Computed values

Q: What does DFT-HSE06 give for triclinic ZnAl2S2TeSe (P1, triclinic)?
A: The calculated min. direct gap is 3.196 eV and the median energy of optical transitions is 6.824 eV.

Task: estimate the DFT-HSE06 result for Mg2AlSbN4 (Pmn21) (+1.5% uniaxial strain along [001]).
Answer: calculated bandgap 3.1 eV

Task: estimate the MS-PBEl result for Nb2Co2SiGe (P-4m2) (-1.2% uniaxial strain along [001]).
Answer: mean atomic volume 15 Å^3/atom

Task: estimate the DFT-PBEsol result for rhombohedral Pb3Hg4Se2Te5 (R3m, rhombohedral) (remark: doubtful: the gap is so narrow that the bands may be crossed or inverted).
Answer: calculated min. direct gap 0.096 eV

Q: What does DFT-PBEsol give for orthorhombic Mg3Pt3Zn2 (Immm, orthorhombic)?
A: The ΔEf is -0.7 eV/atom.

Q: What does PET-MAD-S 1.6+D3(BJ) (machine-learned potential) give for orthorhombic CsRbAg2SSe (Amm2, orthorhombic) (remark: without LO-TO splitting)?
A: The ω_max(Γ) is 332 1/cm.

Q: What does rVV10 give for TlCrO2Cl2 (Pmm2) (spins alternating (010) planes)?
A: The magnetization M is 0.0 μB per atom.

Task: estimate the DFT-r2SCAN result for rhombohedral Hg2RhAl3 (R-3m, rhombohedral) (external pressure of 10 GPa).
Answer: mean atomic volume 16 Å^3/atom

Task: estimate the MACE-MPA-0 (machine-learned potential) result for orthorhombic Fe3Tl2B2 (Cmmm, orthorhombic).
Answer: ΔEf 0.2 eV/atom

Task: estimate the DFT-r2SCAN result for cubic CuBSi4N4 (P-43m, cubic) (remark: doubtful: the gap is so narrow that the bands may be inverted).
Answer: electron band mass 0.35 m_0

Task: estimate the HSE12s result for tetragonal UPdSb2 (P4/nmm, tetragonal) ((001) biaxial strain, ε = +1%).
Answer: magnetization M 0.0 μB per atom

Q: What does DFT-r2SCAN give for orthorhombic Pt3RuNi4 (Pmm2, orthorhombic) (remark: doubtful)?
A: The mean atomic volume is 13 Å^3/atom.